[rev-vdW-DF2] reaction Ru(acac)2(CO)2* → Ru(CH3C(O)CHC(CH2)O)(acac)(CO)2* + H* on Ru(0001) precovered with 15.7 Si per nm², 1.59 nm² cell, acac: acetylacetonate (remark: this method missed its lab check on clean surfaces' barriers; the search may have missed a lower arrangement of the layer; the barrier may be too low, as DFT didn't follow the whole path; it binds differently on the clean surface; the clean surface's cell may differ in width): change in apparent activation energy relative to the clean surface, both measured from the gas phase = 2.59 eV
[r²SCAN+rVV10//rev-vdW-DF2] the reaction Mo(C6H6)2* → Mo(cyclo[CCHCHCHCHCH])(C6H6)* + H* on Mo(110) precovered with 9.1 NH per nm², 1.75 nm² cell (remark: the same calculation in rev-vdW-DF2 missed its lab check on clean surfaces' barriers; the barrier may be too high, as the path starts above the reactants' lowest state; the layer rearranges into a higher form than its reference, and a lower one may exist): change in apparent activation energy relative to the clean surface, both measured from the gas phase = 0.88 eV
[r²SCAN+rVV10//rev-vdW-DF2] elementary step N2H4* → 2 NH2* over Rh(111) in the presence of 1.3 coadsorbed acac ligands per nm², 1.57 nm² cell, acac: acetylacetonate (remark: the same calculation in rev-vdW-DF2 missed its lab check on clean surfaces' barriers; the slab's lower magnetic state isn't used; the clean surface's cell may differ in width): change in apparent activation energy relative to the clean surface, both measured from the gas phase = -0.13 eV